a 5-atom Pt cluster on bare TiN(100), lowest form found, unreacted with the surface by r2SCAN+rVV10 (remark: this method missed its lab check; a larger cell may hold a lower, longer shape) => average adatom–adatom binding energy per atom of the cluster, isolated-adatom reference (positive = attractive) 0.72 eV, energy to remove one atom from the cluster as an isolated adatom 0.78 eV, energy per metal atom referenced to the bulk phase of the metal 1.09 eV, mean adsorption energy per atom relative to free atoms (positive = exothermic) 5.02 eV, ΔE of fission into supported clusters of size 3 and 2 1.09 eV
Pd_3 cluster on the bare WC(0001) surface with W as the outermost layer, putative global minimum, unreacted with the surface by RPBE (remark: the same calculation in r2SCAN+rVV10 missed its lab check) => average adatom–adatom binding energy per atom of the cluster, isolated-adatom reference (positive = attractive) 0.01 eV, energy to remove one atom from the cluster as an isolated adatom 0.04 eV, mean adsorption energy per atom relative to free atoms (positive = exothermic) 3.80 eV
6-atom Rh cluster on bare β-Si<sub>3</sub>N<sub>4</sub>(0001), putative global minimum, unreacted with the surface by rev-vdW-DF2 (remark: the same calculation in r2SCAN+rVV10 missed its lab check; a larger cell may hold a lower, longer shape; rests on an intact structure that is metastable against reacting with the surface; the surface is metastable, as it has a lower form) => average adatom–adatom binding energy per atom of the cluster, isolated-adatom reference (positive = attractive) 0.12 eV, energy per metal atom referenced to the bulk phase of the metal 0.66 eV, mean adsorption energy per atom relative to free atoms (positive = exothermic) 5.45 eV, ΔE of fission into supported clusters of size 4 and 2 -0.14 eV, ΔE of fission into supported clusters of size 3 and 3 -0.75 eV
Ta_4 on clean GaN(10-10), putative global minimum, unreacted with the surface by HSE06+D3(BJ)//r2SCAN+rVV10 (remark: the same calculation in r2SCAN+rVV10 missed its lab check; rests on an intact structure that is metastable against reacting with the surface; the flat form isn't level) => average adatom–adatom binding energy per atom of the cluster, isolated-adatom reference (positive = attractive) 0.47 eV, mean adsorption energy per atom relative to free atoms (positive = exothermic) 6.37 eV, ΔE of fission into supported clusters of size 2 and 2 2.87 eV
Ag_5 on clean TiC(100), putative global minimum, unreacted with the surface by RPBE (remark: the same calculation in r2SCAN+rVV10 missed its lab check) => average adatom–adatom binding energy per atom of the cluster, isolated-adatom reference (positive = attractive) 0.48 eV, energy to remove one atom from the cluster as an isolated adatom 0.47 eV, energy per metal atom referenced to the bulk phase of the metal 0.51 eV, mean adsorption energy per atom relative to free atoms (positive = exothermic) 1.50 eV, ΔE of fission into supported clusters of size 3 and 2 0.54 eV
Ru_2/h-BN monolayer, putative global minimum, unreacted with the surface by HSE06+D3(BJ)//r2SCAN+rVV10 (remark: the same calculation in r2SCAN+rVV10 missed its lab check) => average adatom–adatom binding energy per atom of the cluster, isolated-adatom reference (positive = attractive) 0.72 eV, energy to remove one atom from the cluster as an isolated adatom 1.45 eV, mean adsorption energy per atom relative to free atoms (positive = exothermic) 1.49 eV
a 3-atom Cu cluster on Si(111), with one CH3 on each top Si atom, lowest form found, unreacted with the surface by DFT (PBEsol) (remark: the same calculation in r2SCAN+rVV10 missed its lab check; an atom lies within the surface; may include a change of the surface itself; includes the cost of raising sunken adatoms to the surface) => average adatom–adatom binding energy per atom of the cluster, isolated-adatom reference (positive = attractive) -0.95 eV, energy to remove one atom from the cluster as an isolated adatom -0.75 eV
3-atom Rh cluster on bare C54-TiSi2(001), minimum-energy geometry found, adsorbate–surface reaction allowed by RPBE (remark: the same calculation in r2SCAN+rVV10 missed its lab check; may include a change of the surface itself; it reacts with the surface, and a lower structure may well be missing; the thin slab distorts; the surface is metastable, as it has a lower form) => average adatom–adatom binding energy per atom of the cluster, isolated-adatom reference (positive = attractive) -0.36 eV